Cd2Zn4N3H6F9 [No. 31], (3 0 1) face
functional: r²SCAN
surface energy: 0.30 J/m2

Au6CuCa3Ge4 [No. 44], (0 2 1) face
functional: r²SCAN
surface energy: 0.87 J/m2

Mg6GeO8 [No. 63], (0 0 1) face
functional: r²SCAN
surface energy: 1.12 J/m2

AcNi2Sb2 [P4mm], (001) surface, no spin
functional: r²SCAN
surface energy: 0.54 J/m2

YZrRe3Os [P-6m2], (11-23) surface
functional: r²SCAN
surface energy: 2.73 J/m2

MgSc4(SH)2S6 [Imm2], (110) surface
functional: r²SCAN
surface energy: 0.45 J/m2

Al2SiO5 [No. 15], (0 0 1) face
functional: r²SCAN
surface energy: 1.56 J/m2

LaNi4B [P6/mmm], (20-21) surface, no spin
functional: r²SCAN
surface energy: 1.81 J/m2